{"compound": "K4LiF5", "space_group": "R-3m, no. 166", "method": "WC", "volume per atom [Å^3/atom]": 16.6}
{"compound": "SnTa4C3Ge2", "space_group": "P3m1", "method": "GGA-PBE", "volume per atom [Å^3/atom]": 17.4}